crystal & symmetry & theory & result \\
\hline
monoclinic C$_4$H$_{10}$N$_4$S$_2$ & P2$_1$/c & r2SCAN+rVV10 & hole mass (along b) 14 m_e; hole mass (at 18° from c) 18 m_e; hole mass (at 18° from the normal to the bc plane) 20 m_e \\
tetragonal Ga$_2$Po$_5$ & I4/m & r2SCAN+rVV10 & calculated least direct gap 0.77 eV; calculated band gap with spin-orbit coupling 0.37 eV \\
triclinic GaSe$_2$ & P1 & r2SCAN+rVV10 & electron mass within layers 0.93 m_e; electron density of states mass 0.97 m_e; effective density of conduction states at 300 K 2.4e+19 per cm³; distance to the next conduction band 0.63 eV; hole mass 3.0 m_e; hole mass within layers 2.2 m_e \\
monoclinic ordered FeSe$_{1.5}$S$_{0.5}$ & Pm & DFT-r2SCAN & hole mass (at 12° from a) 0.60 m_e; hole mass (along b) 1.1 m_e; hole mass (at 12° from the normal to the ab plane) 1.3 m_e \\
tetragonal RbAlN$_4$H$_8$ & P4/n & r2SCAN+rVV10 & gap slope with pressure 224 meV/GPa; calculated gap slope with log volume -4.26 eV; calculated least direct gap slope with log volume -4.27 eV; hydrostatic bulk modulus 19.0 GPa \\
orthorhombic Sn$_8$RhY$_4$ & Pmm2 & DFT-r2SCAN & plasma frequency 3.58 eV; rms Fermi velocity 5.34 ×10⁵ m/s; resistivity times mean free path 21.7 ×10⁻¹⁶ Ω m²; lowest plasma frequency 2.30 eV; highest plasma frequency 4.33 eV; resistivity times mean free path along best axis 14.9 ×10⁻¹⁶ Ω m² \\
triclinic TiNa$_2$KCl$_6$ & P1 & r2SCAN+U+rVV10 shifted to the HSE06 gap & refractive index at long wavelengths 1.68; electronic permittivity 2.82; refractive index at 589 nm 1.71; birefringence at long wavelengths 0.015; birefringence at 589 nm 0.018; onset of direct absorption at 1 per μm 2.86 eV \\
MgRh2Pt8 & C2/m & DFT-r2SCAN & states at the Fermi level 1.24 per eV per atom \\
tetragonal AgCu$_2$Pd & P4/mmm & DFT-r2SCAN & permittivity at 633 nm (ε1) -9.4; permittivity at 633 nm (ε2) 15 \\
triclinic C$_{19}$H$_{15}$NO$_3$S & P$\bar{1}$ & r2SCAN+rVV10 & energy of formation -0.16 eV per atom \\
trigonal Zn$_2$KRbAs$_2$ & P$\bar{3}$m1 & r2SCAN+rVV10 & electron density of states mass 0.11 m_e; effective density of conduction states at 300 K 9.4e+17 per cm³; distance to the next conduction band 0.52 eV; hole mass 0.40 m_e; hole density of states mass 1.1 m_e; effective density of valence states at 300 K 3e+19 per cm³ \\
orthorhombic Sn$_5$Rh$_3$Y$_2$ & Cmc2$_1$ & DFT-r2SCAN & permittivity at 633 nm (ε1) 6.4; permittivity at 633 nm (ε2) 20 \\
cubic SnFeSr$_2$O$_6$ & Fm$\bar{3}$m & r2SCAN+U & net moment 0.40 μB per atom \\
EuFeOSe & P4/nmm & DFT-r2SCAN & nearest neighbours (Eu–O) 2.28 Å; nearest neighbours (Fe–Se) 2.53 Å \\
PaSe2BrCl & P-1 & r2SCAN+rVV10 & mean Bader charge (Pa) 2.18 e; mean Bader charge (Se) -0.45 e; mean Bader charge (Br) -0.61 e; mean Bader charge (Cl) -0.67 e \\
tetragonal MgCsP & P4/nmm & r2SCAN+rVV10 shifted to the HSE06 gap & refractive index at long wavelengths 2.47; electronic permittivity 6.09; refractive index at 589 nm 2.73; birefringence at long wavelengths 0.031; birefringence at 589 nm 0.095; onset of direct absorption at 1 per μm 2.21 eV \\